Compound	Symmetry	Case	Method	Result
barium gold zinc silicide (BaAuZn2Si)	#107	In substitutional on Zn (In_Zn), substituted fraction x = 1/10	r2SCAN	energy of substitution -0.1 eV
indium bismuthide (InBi)	#129	(100) surface plane, film thickness 12.2 Å	PBEsol	vacuum work function 4.1 eV
zirconium niobium vanadium nitride (ZrNb2VN4)	#44	(100) surface plane, film thickness 7.4 Å	BLYP	vacuum work function 3.0 eV
ordered Ta0.5Nb0.5N	#164	neutral N self-interstitial (N_i), periodic cell with 36 atoms	r2SCAN	near-Fermi-level density of states (DOS, window half-width ≈ 0.4 eV) 0.321 states/eV per atom